* TiGe (No. 194), (0001) slab, 12.7 Å film: PET-OMat-S (machine-learned potential) surface energy 1.15 J/m2
* bcc tungsten: r2SCAN density of states within about 0.4 eV of the Fermi level 0.418 states/eV per atom